| compound | space group | functional | result |
|---|---|---|---|
| tetragonal SmCo2B2 | I4/mmm | r2SCAN+rVV10 | ratio of the second-largest to the largest principal plasma energy 0.76; solar absorptance of a flat surface 47 %; visible light transmittance of a film 10 nm thick 29 %; −ε′/ε″ (633 nm) 0.00; optical reflectance for 633 nm light 52 %; difference in %R between polarizations (λ = 633 nm) 3 points |
| orthorhombic Ta2Ge | Pnma | r2SCAN+rVV10 | ratio of the second-largest to the largest principal plasma energy 0.97; solar absorptance of a flat surface 43 %; visible light transmittance of a film 10 nm thick 20 %; −ε′/ε″ (1550 nm) 0.00; optical reflectance for 1550 nm light 65 %; difference in %R between polarizations (λ = 1550 nm) 11 points |
| tetragonal W3B2 | I41/amd | r²SCAN | ratio of the second-largest to the largest principal plasma energy 1; solar absorptance of a flat surface 35 %; visible light transmittance of a film 200 nm thick 0.00 %; −ε′/ε″ (555 nm) 0.21; optical reflectance for 555 nm light 60 %; difference in %R between polarizations (λ = 555 nm) 6 points |
| orthorhombic ZrNbSb | Pnma | r²SCAN | ratio of the second-largest to the largest principal plasma energy 0.96; solar absorptance of a flat surface 45 %; visible light transmittance of a film 200 nm thick 0.00 %; −ε′/ε″ (555 nm) 0.00; optical reflectance for 555 nm light 52 %; difference in %R between polarizations (λ = 555 nm) 2 points |